{"compound": "Ti3Sn", "space_group": "Pm-3m, No. 221", "system": "scandium dopant on a titanium site (Sc_Ti), 8.33% Sc substitution", "method": "hybrid DFT (HSE06)", "density of states within about 0.4 eV of the Fermi energy [states/eV per atom]": 0.902}
{"compound": "Ca2Ag5Zn5", "space_group": "Pmmm, No. 47", "system": "neutral calcium-on-silver antisite (Ca_Ag) (next to 5 Ag, 3 Ca and 4 Zn), simulation box of 24 atoms", "method": "DFT (LDA)", "density of states within about 0.4 eV of the Fermi energy [states/eV per atom]": 0.426}